| compound | symmetry | case | method | remark | result | experimental value |
|---|---|---|---|---|---|---|
| HfZrTiN3 | Imm2 | (010) surface, 4.4 Å film | r2SCAN+SOC | doubtful: it includes the strain energy of another functional's geometry | E<sub>surf</sub> 1.58 J m-2 | - |
| K<sub>2</sub>TlLi<sub>3</sub>I<sub>3</sub>Br<sub>3</sub> | #8 | - | DFT-PBEsol | - | static ε<sub>r</sub> 14.1 | - |
| YScGa2N4 | P2/m | - | DFT (LDA) | - | arithmetic mean of the Voigt and Reuss shear moduli 82.92 GPa; E<sub>Hill</sub> 220.5 GPa; Poisson's ratio from the Hill-averaged bulk and shear moduli 0.329; isotropic aggregate V<sub>P</sub> 7.179 km s⁻¹; polycrystalline transverse sound velocity 3.621 km s⁻¹; Debye temperature from elastic constants 546.7 K | - |
| Fe<sub>2</sub>Ni<sub>2</sub>AsP | #166 | (11-20) slab, 3.7 Å film | PW91 | - | D(E) averaged from about 0.2 eV below to about 0.2 eV above E<sub>F</sub> 0.567 states/eV per atom; spin polarization ratio near the Fermi energy -33.33 %; largest atomic spin magnetic moment 2.322 μ_B | - |
| In2AlP2As | P3m1 | (11-20) surface, 8.3 Å film | DFT (LDA) | - | E<sub>vac</sub> − E<sub>VBM</sub> 5.49 eV | - |
| Sn<sub>3</sub>Ge<sub>5</sub> | #38 | - | LAK | - | D(E) averaged from about 0.4 eV below to about 0.4 eV above E<sub>F</sub> 0.070 states/eV per atom | - |
| Sn<sub>3</sub>S<sub>5</sub>Se | #8 | sheet, 1 layer | PBE+D3(BJ) | doubtful | CBM depth below vacuum 5.12 eV | - |
| WMo<sub>5</sub> | #12 | (100) slab, 7.7 Å film | DFT-r2SCAN | - | mean distance to the closest neighbouring atom 2.583 Å; film thickness (nucleus to nucleus) 6.125 Å; separation of the closest pair of atoms 2.538 Å | - |
| Pb3SnTe3S | P4/mmm | - | MACE-MPA-0 (machine-learned potential) | doubtful: the cell and its end members may not have kept one structure | energy relative to the composition-weighted average of Pb<sub>3</sub>SnS<sub>4</sub> and Pb<sub>3</sub>SnTe<sub>4</sub> in their P4/mmm forms 51.17 meV/atom | - |
| BaCaSb<sub>4</sub> | #6 | - | DFT-PBE | - | a-axis length 4.847 Å; lattice constant b 4.397 Å; length of lattice vector c 9.430 Å | - |
| Pd<sub>2</sub>GeSi | #6 | - | PET-OMat-S (machine-learned potential) | - | E<sub>form</sub> -0.48 eV atom⁻¹ | - |
| Al<sub>4</sub>PSbAs<sub>2</sub> | #82 | neutral antimony on the phosphorus site (Sb<sub>P</sub>), 32-atom cell | DFT-r2SCAN | - | calculated maximum bandgap in the neighbourhood of the Fermi energy 1.333 eV; calculated energy of the lowest unoccupied state relative to the highest occupied state 1.333 eV | - |
| Mn6Ni16P7 | Fm-3m | - | DFT (LDA) | - | D(E) averaged from about 0.4 eV below to about 0.4 eV above E<sub>F</sub> 0.548 states/eV per atom; spin polarization ratio near the Fermi energy -11.81 %; largest atomic spin magnetic moment 3.328 μ_B | - |
| AlFe<sub>2</sub>Si | #225 | (110) slab, 3.9 Å film | DFT (LDA) | doubtful | D(E) averaged from about 0.2 eV below to about 0.2 eV above E<sub>F</sub> 2.181 states/eV per atom | - |
| cristobalite-type boron phosphate | - | neutral boron vacancy (V<sub>B</sub>), 30-atom cell | DFT-HSE06 | - | calculated maximum bandgap in the neighbourhood of the Fermi energy 6.220 eV; calculated energy of the lowest unoccupied state relative to the highest occupied state 1.696 eV; net μ<sub>spin</sub> per cell 3 μ_B; largest atomic spin magnetic moment 0.556 μ_B | - |
| dinickel phosphide | #189 | - | DFT-PBE | - | a-axis length 5.881 Å; length of lattice vector c 3.364 Å; mass per unit volume 7.335 g/cm3; mean distance to the closest neighbouring atom 2.261 Å; average distance from Ni to its 4 nearest neighbors 2.337 Å | a = 5.85, c = 3.37 Å (Fe2P type), density 7.33 g/cm³ (300 K) |